With GGA-PBEsol, we obtain for the (110) surface plane of MgZr3Ti2 [P4/mmm] (t_film = 6.4 Å) a work function of 3.75 eV.

With r2SCAN meta-GGA, we obtain for the (001) surface plane of RuGeSi [P4/nmm] (t_film = 10.7 Å) (remark: doubtful) a work function of 4.75 eV.

With HSE06 hybrid DFT, we obtain for the (100) surface plane of CaPt2Ga2 [I4/mmm] (t_film = 4.1 Å) a work function of 3.58 eV.

Calculations on the (001) surface of YP5 [P21/m] (10.3 Å film) with GGA-PBEsol yield a work function of 3.79 eV.

Calculations on the (110) surface plane of PdAuIn2 [P4/mmm] (t_film = 9.4 Å) with BEEF-vdW (remark: doubtful: the k-mesh, or the interpolation on it, may be too coarse) yield a work function of 4.54 eV.

With TM, we obtain for substitutional scandium on the titanium site in a sheet of TiSn2S6 (substituted fraction x = 1/4) a work function of 6.86 eV.

With GGA-PBEsol, we obtain for a thin (001)-oriented layer of Sr3Rh4Zn2 (about 8 Å thick, orientation given in the ordered crystal's axes, with palladium in place of the outermost rhodium) a work function of 2.94 eV.

With r2SCAN meta-GGA, we obtain for the (100) surface plane of AuIn3 [Pmmn] (t_film = 10.4 Å) a work function of 4.01 eV.

Calculations on the (010) surface plane of TiTaPtAl3 [Amm2] (t_film = 11.6 Å) with r2SCAN+SOC yield a work function of 4.26 eV.

With DFT-LDA, we obtain for the (11-20) surface plane of Zr3C2 [R-3m] (t_film = 8.3 Å) a work function of 2.88 eV.

With N12, we obtain for the (010) surface of Sc3RhCo2Ge3 [Amm2] (22.1 Å film) a work function of 3.30 eV.

With r2SCAN meta-GGA, we obtain for the (10-11) surface plane of Rh2Co3 [R-3m] (t_film = 4.5 Å) a work function of 4.65 eV.

Calculations on the (100) surface plane of FeCoGa [I4mm] (t_film = 5.7 Å) with BEEF-vdW yield a work function of 4.59 eV.

Calculations on the (10-10) surface of SrCa2MgAu4 [R-3m] (5.7 Å film) with GGA-PBEsol yield a work function of 3.07 eV.

With r2SCAN meta-GGA, we obtain for the (010) surface of Mg2La3Pt2AuIn [Amm2] (6.6 Å film) a work function of 2.76 eV.

With rMS-RPBEl, we obtain for the (100) surface plane of CaMg5Ag2 [Immm] (t_film = 9.0 Å) a work function of 3.10 eV.

With r2SCAN meta-GGA, we obtain for the (11-20) surface of Sc3HfC2Sb2 [P3m1] (8.4 Å film) a work function of 3.68 eV.

With r2SCAN+SOC, we obtain for the (010) surface plane of BaPt2InSn [P21/m] (t_film = 9.3 Å) a work function of 3.59 eV.

With DFT-LDA, we obtain for the (11-20) surface plane of ZnWN2 [P63/mmc] (t_film = 7.2 Å) a work function of 4.23 eV.

Calculations on the (010) surface plane of InAlBP3 [Imm2] (t_film = 5.5 Å) with GGA-PBEsol (remark: doubtful) yield a work function of 4.95 eV.

With DFT-LDA, we obtain for the (110) surface plane of Ta2AuAl [P4/mmm] (t_film = 8.1 Å) a work function of 4.34 eV.

With r2SCAN meta-GGA, we obtain for the (110) surface plane of Zr3Fe2Ir [P4/mmm] (t_film = 4.5 Å) a work function of 3.74 eV.

With r2SCAN+SOC, we obtain for the (101) surface plane of PdAgSn4 [P4/mmm] (t_film = 11.4 Å) a work function of 4.29 eV.

Calculations on the (0001) surface plane of Pd2TeSe6 [P-31m] (t_film = 14.5 Å) with r2SCAN meta-GGA yield a work function of 5.25 eV.